- Si0.5Ge0.5(100), with OH on each dimer's Si and H on its Ge, on alternate sides of the row, F atom (in F5W; bonded to W; accepting an H bond from O; one of 5 alike) of the adsorbed product of the step O-H* + WF6 → O-WF5* + HF, coverage 0.82 per nm²: HSE06 ΔSCF on r2SCAN+rVV10 geometries (remark: its lab check passed, but had no case like this; one random arrangement of the alloy; the product may have lower forms; less sure, as electrons probably drifted into a level that the hole pulls down) F 1s BE (vs. E_vac of the adsorbate-free surface, one-point calibration to experiment) 689.97 eV
- the aqueous cleavage of the Ge-H bond of GeH2(SiH3)-H (a cluster model of SiGe) by NH2O⁻, 3 further explicit waters, etchant at 1 mol/L, associative path: r2SCAN-D4/SMD//B3LYP-D4 (remark: this method missed its lab check; ωB97M-V's barriers for Ge and SiGe are far above those from measured etch rates) Gibbs energy of activation at 25 °C taken as the largest increase from the reactants or any preceding minimum 110.5 kJ/mol, log10 k (Eyring, per bond, k in s⁻¹, 25 °C, 1 M etchant) -6.6
- α-cristobalite SiO₂(101) surface with 4.9 single silanol groups per nm², band of the rock of CH2 bonded to C and Zn (mixed with the rock of CH3 bonded to C; one mode per cell) at the reacting site after the step Hf-O-H* + ZnEt2 → Hf-O-ZnEt* + C2H6 (earlier: HfCl4 binds at O-H and loses Cl as HCl, then H2O replaces the grafted group's Cl with OH, releasing HCl (three times)), computational cell 1.6 nm² in area: r2SCAN+rVV10 (remark: not checked against measurements; the product may have lower forms) infrared intensity I_⊥ (per cell, field perpendicular to the surface plane) 7.6 km/mol
- acetylacetone (enol) adsorbed on GaN(0001), with three F for every four top Ga atoms, adsorbed without dissociation, 0.95/nm²: r2SCAN+rVV10 (remark: the slab has an unscreened polarization field; a bond of the surface opens) net QTAIM charge of the adsorbate 0.20 e, VL shift upon adsorption -1.22 eV
- wurtzite AlN, Au_Al defect, charge +1, spin 3/2, about C3v symmetry, nucleus: Al with 4 N at 1.88 to 1.89 Å, 3.14 Å from the atom with the most spin, mean of 3 alike: HSE06 (remark: the isotropic part lacks core polarization) smallest-magnitude principal component of A(²⁷Al) -2.18 MHz, intermediate-magnitude principal value of the ²⁷Al hyperfine tensor -3.26 MHz, largest-magnitude principal value of the ²⁷Al hyperfine tensor -3.70 MHz
- Si(100)-(2×1), with one H on each dimer atom, loss peak (mostly the Si-H stretch of SiH bonded to three Si) in the infrared difference spectrum (after less before, reacting groups only, field normal to the surface, 20 cm-1 line width) of the step Si-H* + Hf(NEt2)4 → Si-Hf(NEt2)3* + HNEt2, 1.2 nm² cell: r2SCAN+rVV10 (remark: the product may have lower forms) harmonic frequency 2160 cm⁻¹
- Si dangling bond back-bonded to three Si atoms near the Al₂O₃/Si(001) interface, 0.5 Å into the Si from interface 2, the lower (001) face of Si against Al2O3, total charge 0, reaction: among the atoms of Si-Cl + H2O, a step that breaks Si-Cl, Al-O and O-H and forms Si-O, Al-Cl and O-H: RPBE (remark: one path at one site in one model; a more direct path may be much lower; not checked against measurements) energy of the transition state with respect to a lone neutral passivated site and a free H₂O molecule 1.35 eV
- hydrogenated silicon-rich silicon nitride (SRN, a-SiN:H, H atomic fraction 13%) represented by Si₅₂N₅₆H₁₆, reaction Si-H + H2 → Si-H + H2 of one molecule with one Si-H bond, one site selected for low final-state energy, d(Si–H) = 1.48 Å, attacked Si with 2 H and 2 N neighbors, leaving H with 1 Si: transition-state theory on r2SCAN+rVV10 (remark: not checked against measurements; the glass is a bond-switching model; other bonds change too; may be several orders of magnitude too high; no tunnelling or back reaction) log₁₀ of the elementary-step rate constant in s⁻¹ once the molecule has reached the bond, at 25 °C -30.3, base-10 logarithm of the per-bond reaction rate in s⁻¹ under equilibrium with the gas phase (p = 1 bar, T = 25 °C) -36.0
- zinc-blende GaAs in F-43m, Cu on Ga's site next to interstitial Li, charge -1: r2SCAN (remark: such values missed their lab check; one k-point can split like atoms by about 0.3 eV) As 3d binding-energy shift from the defect-free crystal in the initial-state approximation (average of 3 atoms 2.3 Å from the defect center) -0.55 eV, initial-state As 3d core-level binding energy shift relative to the pristine crystal for an atom 3.5 Å from the defect center -0.72 eV, As 3d binding-energy shift from the defect-free crystal in the initial-state approximation (average of 3 atoms 3.8 Å from the defect center) -0.13 eV
- antiferrodistortive SrTiO₃, Au_Ti defect, net magnetization 0 μB (q = -1), 1 μB (q = -2): HISS (remark: one charge is never the lowest (negative U); depends on the cell's size; may include a distortion of the host itself) configuration-coordinate difference ΔQ between the q = -1 and q = -2 equilibrium geometries 3.06 amu^½ Å, largest atom displacement on changing charge state, -1/-2 0.33 Å
- third intermediate (INT3) in the aqueous cleavage of the Si-N bond of SiF₃-N(CH₃)SiH₃, a cluster model of SiCN, by the HF₂⁻ anion, 3 further explicit waters, etchant at 1 mol/L, associative path; at this point: adduct: ωB97M-V/SMD//B3LYP-D4 Si–N(leaving group) Wiberg bond index 0.42, net atomic charge of the silicon centre from intrinsic atomic orbitals 1.96 e, IAO partial charge of the leaving nitrogen atom -0.80 e, Wiberg bond order (WBO) of the new silicon–oxygen bond 0.49
- reaction Co(acac)2* → Co(CH3C(O)CHC(CH2)O)(acac)* + H* on Co/Si-terminated CoSi(100) precovered with 3.8 I per nm², 1.56 nm² cell, acac: acetylacetonate: harmonic transition-state theory on r2SCAN+rVV10//rev-vdW-DF2 (remark: the same calculation in rev-vdW-DF2 missed its lab check on clean surfaces' barriers; the energy of spin polarization is rev-vdW-DF2's; a pose with a barely broken bond is lower; an adsorbed state may be short-lived; the barrier may be too high, as the path starts above the reactants' lowest state; the search may have missed a lower arrangement of the layer; the slab's lower magnetic state isn't used; may be too fast, as any rise to the separated fragments isn't counted; may be bound too weakly, as this method favours another spin) decadic logarithm of the forward rate coefficient in s⁻¹ at 200 °C 1.3, decadic logarithm of the forward rate coefficient in s⁻¹ at 300 °C 3.1, decadic logarithm of the forward rate coefficient in s⁻¹ at 400 °C 4.4